Task: estimate the B3PW91 result for Cs1 I3 Sr1 (Pm-3m).
Answer: calculated band gap 4.9 eV